Calculated properties

We ran DFT-r2SCAN on Sn2Co3La [P63/mmc, #194] and found that its La 5d PDOS per atom integrated over occupied states is 2.3, its centre of gravity of the occupied La 5d states with respect to the Fermi energy is -2.24 eV, its La 4f PDOS per atom integrated over occupied states is 0.2, its centre of gravity of the occupied La 4f states with respect to the Fermi energy is -1.47 eV, its Co 3d PDOS per atom integrated over occupied states is 7.8 and its centre of gravity of the occupied Co 3d states with respect to the Fermi energy is -2.58 eV.